{"formula": "zinc-blende cadmium sulfide", "sg": "F-43m, cubic", "case": "-1.5% biaxial strain in the (111) plane", "experiment": "unstrained CdS (wurtzite, zincblende): electron mass 0.21 m_e (300 K)", "xc": "TPSS", "CBM effective mass [m₀]": 0.14}
{"formula": "zirconium titanium oxide ZrTi3O8", "sg": "P-4m2, tetragonal", "case": "at 16 GPa", "xc": "GLLB-SC", "CBM effective mass [m₀]": 0.82}